Simulation summary

- La2Ni3P4 (P-4m2): DFT-r2SCAN average Bader charge of La 1.57 e, average Bader charge of Ni -0.02 e, average Bader charge of P -0.77 e
- CoIrSi (Pnma): DFT-r2SCAN average Bader charge of Co 0.24 e, average Bader charge of Ir -1.44 e, average Bader charge of Si 1.20 e
- Cs2O4PtRb2 (C2/m): DFT-r2SCAN average Bader charge of Cs 0.81 e, average Bader charge of Rb 0.83 e, average Bader charge of Pt 1.17 e, average Bader charge of O -1.11 e
- Ni5PdZn6 (Cmmm): DFT-r2SCAN average Bader charge of Ni -0.21 e, average Bader charge of Pd -0.57 e, average Bader charge of Zn 0.27 e
- Ba8Ga2In (Imm2): DFT-r2SCAN average Bader charge of Ba 0.83 e, average Bader charge of In -2.24 e, average Bader charge of Ga -2.18 e
- Ba8HfO24Ti7 (I4mm): DFT-r2SCAN average Bader charge of Ba 1.58 e, average Bader charge of Hf 2.65 e, average Bader charge of Ti 2.30 e, average Bader charge of O -1.31 e
- MoO4Tm (C2/c): r²SCAN+U average Bader charge of Tm 2.27 e, average Bader charge of Mo 2.61 e, average Bader charge of O -1.22 e
- AcMo(BO3)2 (R-3): r²SCAN+U average Bader charge of Ac 2.41 e, average Bader charge of Mo 2.06 e, average Bader charge of B 2.41 e, average Bader charge of O -1.55 e
- SSn (P3m1): r²SCAN+rVV10 average Bader charge of Sn 0.95 e, average Bader charge of S -0.95 e
- BaGaNi (C2/m): r²SCAN+rVV10 average Bader charge of Ba 1.00 e, average Bader charge of Ni -0.52 e, average Bader charge of Ga -0.48 e
- HNTi2 (P3m1): DFT-r2SCAN average Bader charge of Ti 1.36 e, average Bader charge of N -1.87 e, average Bader charge of H -0.82 e
- BaCuGa2Pd (P4/nmm): DFT-r2SCAN average Bader charge of Ba 1.25 e, average Bader charge of Pd -0.68 e, average Bader charge of Cu -0.53 e, average Bader charge of Ga -0.02 e
- Au3InY2 (Fmmm): DFT-r2SCAN average Bader charge of Y 1.76 e, average Bader charge of Au -1.13 e, average Bader charge of In -0.12 e
- Co2Pd2AsP (P4mm): DFT-r2SCAN average Bader charge of Co 0.14 e, average Bader charge of Pd 0.02 e, average Bader charge of As -0.14 e, average Bader charge of P -0.20 e
- GeNSnY4 (Cmcm): DFT-r2SCAN average Bader charge of Y 1.64 e, average Bader charge of Sn -2.26 e, average Bader charge of Ge -2.27 e, average Bader charge of N -2.02 e
- CuRh2Zn8 (Immm): DFT-r2SCAN average Bader charge of Rh -0.75 e, average Bader charge of Cu -0.36 e, average Bader charge of Zn 0.23 e
- YCrO4 (I41/a): r²SCAN+U average Bader charge of Y 2.32 e, average Bader charge of Cr 2.15 e, average Bader charge of O -1.12 e
- AlCeSe4Tl (P21/m): r²SCAN+rVV10 average Bader charge of Tl 0.65 e, average Bader charge of Ce 1.86 e, average Bader charge of Al 2.22 e, average Bader charge of Se -1.18 e
- Br10O4Pb9 (P4/n): r²SCAN+rVV10 average Bader charge of Pb 1.27 e, average Bader charge of O -1.24 e, average Bader charge of Br -0.65 e
- Au4Ba5Mg4 (I4/m): DFT-r2SCAN average Bader charge of Ba 1.00 e, average Bader charge of Mg 1.09 e, average Bader charge of Au -2.34 e
- C3H9NOSi (P21/c): r²SCAN+rVV10 average Bader charge of N -0.73 e, average Bader charge of H -0.20 e, average Bader charge of Si 2.91 e, average Bader charge of C 0.21 e, average Bader charge of O -1.04 e
- Cr3Si2V3 (R32): DFT-r2SCAN average Bader charge of V 0.71 e, average Bader charge of Cr 0.08 e, average Bader charge of Si -1.19 e
- C18H18N6O12 (P-1): r²SCAN+rVV10 average Bader charge of C 0.33 e, average Bader charge of H 0.21 e, average Bader charge of O -0.75 e, average Bader charge of N -0.13 e
- BaNi5 (P6/mmm): DFT-r2SCAN average Bader charge of Ba 1.11 e, average Bader charge of Ni -0.22 e
- C11H12O5S (P-1): r²SCAN+rVV10 average Bader charge of C 0.19 e, average Bader charge of H 0.14 e, average Bader charge of O -1.29 e, average Bader charge of S 2.63 e
- AlBCs2S4 (Fddd): r²SCAN+rVV10 average Bader charge of Cs 0.83 e, average Bader charge of Al 2.34 e, average Bader charge of B 1.53 e, average Bader charge of S -1.39 e
- Tl5GaI6 (C2/m): r²SCAN+rVV10 average Bader charge of Tl 0.58 e, average Bader charge of Ga 0.57 e, average Bader charge of I -0.58 e
- KNaTe (Pnma): r²SCAN+rVV10 average Bader charge of K 0.78 e, average Bader charge of Na 0.81 e, average Bader charge of Te -1.59 e
- V6MnNi (Pm-3): DFT-r2SCAN average Bader charge of V 0.45 e, average Bader charge of Mn -1.19 e, average Bader charge of Ni -1.52 e
- Mo3Ta4Ti4 (C2/m): DFT-r2SCAN average Bader charge of Ti 0.95 e, average Bader charge of Ta -0.26 e, average Bader charge of Mo -0.91 e
- GaOSbSr (P63mc): DFT-r2SCAN average Bader charge of Sr 1.56 e, average Bader charge of Ga 0.74 e, average Bader charge of Sb -0.88 e, average Bader charge of O -1.42 e
- Ho6Mn23 (Fm-3m): DFT-r2SCAN average Bader charge of Ho 1.25 e, average Bader charge of Mn -0.32 e